DFT results

Crystal	Case	Theory	Remark	Stretched Ir-N bond length in the TS geometry (bond breaking) [Å]	Magnitude of the imaginary vibrational wavenumber at the saddle point, slab kept rigid [cm^-1]	net charge on the adsorbate at the saddle point (Bader partitioning) [e]	Zero-point energy contribution to the forward activation barrier [eV]
reaction Ir(Me-amd)(CO)2* → Ir(CO)2* + Me-amd* on Ir(111) precovered with 23.0 B per nm²	1.61 nm² cell, Me-amd: N,N'-dimethylacetamidinate	rev-vdW-DF2	the layer has a lower arrangement that the search missed; the barrier may be far too high, as the path may not begin at the reactant's lowest pose; the search may have missed a lower arrangement of the layer; DFT didn't follow the whole path	2.19	65	-0.14	-0.06